First-principles data

## OH-terminated α-cristobalite SiO$_2$(101) with 4.9 single Si-OH groups per nm², band of the Hf-O stretch of OH bonded to Hf (mixed with the bend of OH bonded to Hf; the lower in wavenumber of 2 such; 2 modes per cell) at the reacting site before the step Hf-O-H* + ZrCl4 → Hf-O-ZrCl3* + HCl (earlier: HfCl4 binds at O-H and loses Cl as HCl, then H2O replaces the grafted group's Cl with OH, releasing HCl (three times)), 1.6 nm² surface cell
DFT (PBEsol) results
mean length of the stretching bonds: 2.028 Å